crystal & system & method & remark & result \\
\hline
Pt(111) without adsorbates & one impact of a neutral 4 eV Xe atom, angle to normal: 45°, impact parameters: 1.30 Å and 0.93 Å (two top-layer Pt atoms), slab temperature: 0 K, depth origin: topmost host atom, positive downward & r2SCAN molecular dynamics & one trajectory, not a mean & kinetic energy of the slab (at 436.2 fs) 0.76 eV; kinetic energy of the slab (at 478.2 fs) 0.49 eV \\
W(100) without adsorbates & one impact of a neutral 8 eV He atom, θ = 0° from the surface normal, impact parameters b1 = 1.45 Å and b2 = 1.70 Å (both top-layer W), T_slab = 0 K, depth = 0 at the topmost host atom, negative above & r2SCAN molecular dynamics & one trajectory, not a mean & kinetic energy of the slab (at 24.2 fs) 0.28 eV; kinetic energy of the slab (at 27.6 fs) 0.44 eV; kinetic energy of the slab (at 36.5 fs) 0.54 eV; kinetic energy of the slab (at 43.8 fs) 0.47 eV; kinetic energy of the slab (at 47.3 fs) 0.42 eV; kinetic energy of the slab (at 54.3 fs) 0.32 eV \\
(100)-oriented Si slab with a 2×1 reconstruction and every dimer atom singly terminated by Cl & one impact of a neutral 35 eV Ar atom, incident along the normal, aimed at a point 0.1 Å from the highest Si atom, on a line that passes 0.75 Å from Cl 1.9 Å above the top and 0.10 Å from Si at the top, slab at 0 K, depths below the host's highest atom, negative above it & r2SCAN molecular dynamics & one trajectory, not a mean & kinetic energy of the slab (at 1 fs) 0.00 eV; kinetic energy of the slab (at 6 fs) 0.00 eV; kinetic energy of the slab (at 11 fs) 0.01 eV; kinetic energy of the slab (at 16.2 fs) 0.45 eV; kinetic energy of the slab (at 21.1 fs) 4.58 eV; kinetic energy of the slab (at 22.6 fs) 7.25 eV \\